Computed values

At the r2SCAN level, the (110) surface of Cd2SSe (space group I-42d) (6.3 Å film) shows a theoretical bandgap of 2.01 eV.